Si(110) with a nitrided SiO2 layer, Si dangling bond (backed by three Si, a centre of the Pb family) near the interface, 1.0 angstroms inside the silicon from interface 2; r2SCAN (remark: one site in one model; the same calculation in HSE06 failed its lab check); ε(0/-1) − E_VBM, Si 0.67 eV